First-principles data

r2SCAN+U run on KGaV2O7 [P2_1/c, No. 14] finished: computed smallest direct gap = 3.39 eV
r²SCAN run on rutile HfO2 [P42/mnm], temperature: 300 finished: lattice contribution to the thermal conductivity at 300 K, maximized over direction (Boltzmann equation, r2SCAN functional) = 34.47 W/(m·K), isotropic average of the lattice thermal conductivity tensor at 300 K without isotopic disorder (phonon Boltzmann equation, r2SCAN meta-GGA) = 26.55 W/(m·K), four-phonon scattering fraction for heat-carrying modes at 300 K from the Boltzmann transport equation with r2SCAN = 5.3 %, mean free path above which phonons carry half of the heat at 300 K (Boltzmann transport, r²SCAN) = 54.6 nm, κ_lat along the a axis at 300 K from the phonon Boltzmann equation in r2SCAN = 22.36 W/(m·K), κ_lat,b (300 K, BTE, r2SCAN) = 22.36 W/(m·K) [observed: HfO2 (monoclinic, P21/c): thermal conductivity = 1.67 W/(m K) (311 K)]
a model fitted to full electron-phonon transport (PBEsol, on bands fitted to HSE06's) run on delafossite CuInO2 [R-3m], carriers: electrons finished: highest direction-averaged electron power factor (PF), modelled by a fit to full matrix elements = 6.5 μW/(cm K²)
DD-r2SCANH with spin-orbit coupling run on Ca2Nb2O7 [Cc] finished: computed energy gap = 3.7 eV [observed: Ca2Nb2O7 (phase not stated): band gap = 4.3 eV (powder)]
r2SCAN+rVV10 run on KOsO3 [R-3, No. 148] finished: bulk elastic modulus = 89 GPa
TASK run on BeSi2CN2 [I-4m2, No. 119] finished: computed min. direct gap minus E_g (TASK mGGA) = 0.50 eV
r2SCAN+DMFT at 600 K with no U on the anions, paramagnetic, at long wavelengths run on CuCrSe2 [R3m, No. 160], double counting: following, bands: r2scan, kelvin: 600, wavelength: 633 finished: n(ω→0) from DMFT = 3.78
HSE run on BiRu3IrTe3Se4 [R3, No. 146] finished: computed smallest direct gap = 0.89 eV
r²SCAN run on PbDyBi3Si3O13 [P6_3, No. 173] finished: mass density = 7.41 g/cm3, ΔE vs. competing phases = 9 meV/atom
r2SCAN+rVV10 run on (NO)(BF3)(B2F7) [P1, No. 1] finished: net magnetic moment μ = 0.0 μB/atom
time-dependent r2SCAN run on RhIr2 [Pnma, No. 62] finished: main EELS peak energy (TDDFT) = 34.0 eV
r2SCAN+rVV10 run on AgMgBe2AlTe5 [P1, No. 1] finished: ΔH_f = -0.5 eV per atom
r²SCAN run on (101)-oriented BaSnP2S6 surface [P2_1, No. 4] finished: surface energy per unit area = 0.2 J/m^2
r2SCAN+rVV10 run on CdIn2SiAs4 [I-42m, No. 121] finished: net magnetic moment μ = 0.0 μB/atom
r²SCAN run on BaAl3 [Cmcm], (110) surface finished: vacuum work function = 2.6 eV
r2SCAN+U run on WO3 [P6, No. 168] finished: ΔH_f = -2.2 eV per atom [observed: WO3 (P21/c): formation enthalpy = -201.45 kcal/mol, or -2.1839 eV/atom (298 K, yellow form)]
HSE run on LiVS2 [C2/m] finished: computed smallest direct gap = 1.94 eV
linear response in r2SCAN run on Al2Ti6N9H2 [P-3m1, No. 164], spin-orbit: if heavy finished: electron-phonon coupling constant = 0.67
r2SCAN+rVV10 run on RhHg3 [Cmmm] finished: bulk elastic modulus = 79 GPa
HSE run on LaScP2O2N4 [C2/c] finished: computed smallest direct gap = 4.80 eV, computed E_g (with SOC) = 4.66 eV, mass density = 4.67 g/cm3, ΔE vs. competing phases = 25 meV/atom
r²SCAN run on AgCd2AlS4 [I-42m, No. 121] finished: atomic volume = 23 Å^3/atom
isotropic Eliashberg theory in r2SCAN run on Ti2GaN [P63/mmc], spin-orbit: if heavy finished: isotropic Eliashberg T_c (r2SCAN, SOC-corrected where applicable) = 0.0 K
HSE run on Pd3As2Se8 [P-3m1, No. 164] finished: computed smallest direct gap = 1.05 eV
HSE06+D3 run on AgGaSi2P4 [I-42m, No. 121] finished: atomic volume = 19 Å^3/atom